{"formula": "cubic Sc₂ZnSe₄", "sg": "Fd3̄m", "case": "(100) surface plane, terminated by half a layer of Zn, with Sc₂Se₄ beneath, from the bulk band edges", "xc": "HSE06 hybrid DFT", "ionization potential [eV]": 6.15}
{"formula": "cubic double perovskite barium yttrium tantalate", "case": "(100) surface plane, YTaO₄-terminated, with O beneath, from the bulk band edges", "xc": "r2SCAN meta-GGA", "ionization potential [eV]": 5.50}
{"formula": "rhombohedral Cr₂ZnSrO₈", "sg": "R3̄", "case": "(112̄12) surface plane, terminated by 2 O (out of Cr2ZnSrO8), with SrZnCr2O6 (out of Cr2ZnSrO8) and Cr2ZnSrO8 beneath, from the bulk band edges", "xc": "HSE06 hybrid DFT", "ionization potential [eV]": 9.00}
{"formula": "alpha-cristobalite SiO2", "sg": "P41212", "case": "(001) surface, ending in O over Si, from the bulk band edges", "xc": "r2SCAN meta-GGA", "ionization potential [eV]": 9.88, "observed": "SiO2 (amorphous): ionisation energy 9.4 eV"}
{"formula": "monoclinic potassium tetrafluoroargentate(II)", "case": "(102̄) surface plane, K-terminated, with F and F beneath, from the bulk band edges", "xc": "HSE06 hybrid DFT", "ionization potential [eV]": 6.46}
{"formula": "monoclinic IrZnLa₂O₆", "sg": "P2₁/c", "case": "(001) surface plane, La₂O₂-terminated, with 2 O beneath, from the bulk band edges", "xc": "r2SCAN meta-GGA", "ionization potential [eV]": 2.68}
{"formula": "rhombohedral SnRh₂MgO₆", "sg": "R3", "case": "(101̄1) surface plane, terminated by half a layer of O, with Rh, O, O and Sn beneath, from the bulk band edges", "xc": "HSE06 hybrid DFT", "ionization potential [eV]": 6.65}
{"formula": "orthorhombic tungsten trioxide", "sg": "P2₁2₁2₁", "case": "(001) surface plane, O-terminated, with WO₂ beneath, from the bulk band edges", "xc": "r2SCAN meta-GGA", "ionization potential [eV]": 8.29}
{"formula": "monoclinic barium pyrovanadate", "sg": "C2/m", "case": "(110) surface plane, O-terminated, with O and Ba beneath, from the bulk band edges", "xc": "r2SCAN meta-GGA", "ionization potential [eV]": 6.02}
{"formula": "trigonal Mg₂CaSb₂", "sg": "P3̄m1", "case": "(101̄1) surface plane, Mg-terminated, with Sb beneath, from the bulk band edges", "xc": "r²SCAN+rVV10", "ionization potential [eV]": 3.84}
{"formula": "monoclinic SnBaO₂", "sg": "P2₁/c", "case": "(001) surface plane, O-terminated, with Ba₂Sn₂O₂ beneath, from the bulk band edges", "xc": "HSE06 hybrid DFT", "ionization potential [eV]": 3.57}
{"formula": "tetragonal Co₂Sr₅N₄", "sg": "P4/ncc", "case": "(100) surface plane, terminated by half a layer of Sr, with SrN beneath, from the bulk band edges", "xc": "HSE06 hybrid DFT", "ionization potential [eV]": 3.52}
{"formula": "orthorhombic ZrCdRbF₇", "sg": "Cmcm", "case": "(010) surface plane, terminated by half a layer of Rb, with F beneath, from the bulk band edges", "xc": "HSE06 hybrid DFT", "ionization potential [eV]": 8.40}
{"formula": "rhombohedral NiFeTi₂Sb₂", "sg": "R3m", "case": "(0001) surface plane, Ti-terminated, with Fe beneath, from the bulk band edges", "xc": "r2SCAN meta-GGA", "ionization potential [eV]": 3.64}
{"formula": "orthorhombic ordered MgTe₀.₇₅S₀.₂₅", "sg": "Pmn2₁", "case": "(010) surface plane, Mg-terminated, with Te beneath, from the bulk band edges", "xc": "r²SCAN+rVV10", "ionization potential [eV]": 6.14}
{"formula": "alpha-Gd₂NCl₃", "case": "(110) surface plane, terminated by half a layer of Cl, with Cl, pattern: 2 of 2 that end so beneath, from the bulk band edges", "xc": "r2SCAN meta-GGA", "ionization potential [eV]": 6.57}
{"formula": "monoclinic C₁₆H₁₄CaN₂O₄", "sg": "C2/c", "case": "(010) surface plane, terminated by 2 H, with 2 H and C₂N₂ beneath, from the bulk band edges", "xc": "HSE06 hybrid DFT", "ionization potential [eV]": 6.21}
{"formula": "monoclinic C₁₆H₁₂CoN₆S₂", "sg": "C2/c", "case": "(110) surface plane, S-terminated, with H and CH₂ beneath, from the bulk band edges", "xc": "r²SCAN+rVV10", "ionization potential [eV]": 5.42}
{"formula": "tetragonal ordered Mg₀.₂Hg₀.₈S", "sg": "I4̄m2", "case": "(001) surface plane, terminated by half a layer of Hg, with S, Hg, S, Hg, S and Mg beneath, from the bulk band edges", "xc": "r²SCAN+rVV10", "ionization potential [eV]": 5.66}
{"formula": "triclinic Lu₂CuS₂O₁₄Te₂", "sg": "P1̄", "case": "(011̄) surface plane, O-terminated, with O, half a layer of S, O, O and Lu beneath, from the bulk band edges", "xc": "r2SCAN meta-GGA", "ionization potential [eV]": 8.76}
{"formula": "tetragonal SnBeAg₂Se₄", "sg": "I4̄2m", "case": "(001) surface plane, terminated by half a layer of Ag, with 2 Se beneath, from the bulk band edges", "xc": "r²SCAN+rVV10", "ionization potential [eV]": 4.77}
{"formula": "triclinic SnK₂Se₃", "sg": "P1̄", "case": "(010) surface plane, K-terminated, with Se beneath, from the bulk band edges", "xc": "HSE06 hybrid DFT", "ionization potential [eV]": 4.76}
{"formula": "tetragonal Pd₂BaO₃", "sg": "I4₁/amd", "case": "(110) surface plane, terminated by half a layer of Pd, with BaO₃ beneath, from the bulk band edges", "xc": "HSE06 hybrid DFT", "ionization potential [eV]": 5.60}
{"formula": "orthorhombic Ag₂GeSe₂S", "sg": "Cmc2₁", "case": "(110) surface plane, SeS-terminated, with Ge beneath, from the bulk band edges", "xc": "r²SCAN+rVV10", "ionization potential [eV]": 5.57}
{"formula": "orthorhombic silver indium sulfide", "sg": "Pna2₁", "case": "(010) surface plane, AgInS₂-terminated, with AgInS₂ beneath, from the bulk band edges", "xc": "HSE06 hybrid DFT", "ionization potential [eV]": 6.46}
{"formula": "tetragonal AlSr₃O₄F", "sg": "I4/mcm", "case": "(112) surface plane, terminated by half a layer of Sr₄O₂, with 2 O beneath, from the bulk band edges", "xc": "r2SCAN meta-GGA", "ionization potential [eV]": 2.96}
{"formula": "W2MoSe6", "sg": "P3m1", "case": "(0001) surface, ending in Se over Mo, Se and Se, from the bulk band edges", "xc": "HSE06 hybrid DFT", "ionization potential [eV]": 5.30}
{"formula": "monoclinic Al₂Cu₂Te₃Se", "sg": "C2", "case": "(110) surface plane, Cu-terminated, with Te and Cu beneath, from the bulk band edges", "xc": "r²SCAN+rVV10", "ionization potential [eV]": 4.95}
{"formula": "orthorhombic GdLa₇O₁₂", "sg": "I2₁2₁2₁", "case": "(101) surface plane, La₃GdO₆-terminated, with O beneath, from the bulk band edges", "xc": "r2SCAN meta-GGA", "ionization potential [eV]": 4.58}
{"formula": "hexagonal BeLiKF₄", "sg": "P6₃", "case": "(101̄0) surface plane, F-terminated, with 2 K beneath, from the bulk band edges", "xc": "HSE06 hybrid DFT", "ionization potential [eV]": 9.10}
{"formula": "cubic FeSi₆₄", "sg": "P4̄3m", "case": "(110) surface plane, FeSi₁₆-terminated, with 16 Si beneath, from the bulk band edges", "xc": "r2SCAN meta-GGA", "ionization potential [eV]": 4.92}
{"formula": "rhombohedral GaFeF₆", "sg": "R3̄", "case": "(101̄4) surface plane, terminated by 2 F, with FeGaF₂ beneath, from the bulk band edges", "xc": "r²SCAN+U", "ionization potential [eV]": 11.40}